Calculated properties

Compound	Case	Method	Remark	Result
the reactant complex of the gas-phase ligand exchange V(N(CH3)2)4 + AlCl3 → V(N(CH3)2)3Cl + Al(N(CH3)2)Cl2	doublet	PBE0-D3(BJ)//ωB97X-D3(BJ)	not checked against measurements	ΔH_298 with respect to the isolated reactants -176.3 kJ mol⁻¹
aqueous [Pd(C5H7O2)(OH)(H2O)]	square planar, singlet, ligand bound by 2 carbonyl O; ligand, in any protonation state: acetylacetonate	ωB97M-V/SMD//B3LYP-D4 with no outer waters	-	lowest Wiberg bond order from Pd to the ligand's carbonyl O 0.33; highest Wiberg bond order from Pd to the ligand's carbonyl O 0.39; Wiberg index for the palladium–hydroxide bond 0.47; Pd–O(water) Wiberg bond order 0.24
hydroxylated m-HfO2(-111) with 2.3 terminal OH, 2.3 bridging OH and 2.3 H2O per nm²	surface O atom (bonded to H and Hf, and to Mo of the adsorbate; accepting an H bond from O; level with the adsorbate-free surface's top heavy atom) beside intact adsorbed MoO2Cl2, surface coverage 0.76 nm⁻²	HSE06 ΔSCF on r2SCAN+rVV10 geometries	its lab check passed, but had no case like this; a bond of the surface opens	O 1s BE (vs. E_vac of the adsorbate-free surface, one-point calibration to experiment) 536.50 eV; binding energy offset of the oxygen 1s photoemission peak from the substrate's own peak 1.78 eV
6.25 cat.% La + 6.25 cat.% Y co-doped tetragonal Hf0.5Zr0.5O2 (P42/nmc) with compensating O vacancies on 3.12% of O sites	0 GPa, Hf14Zr14La2Y2O62 quasirandom supercell, single configuration	HSE06	the same calculation in r2SCAN+rVV10 missed its lab check; the tetragonal cell is distorted, and is tetragonal only on average	average low-frequency dielectric constant at constant strain 37.7; smallest principal component of the clamped static dielectric tensor 24.9; intermediate principal low-frequency dielectric constant at constant strain, ionic plus electronic 39.0; largest eigenvalue of the static dielectric tensor at fixed strain 49.1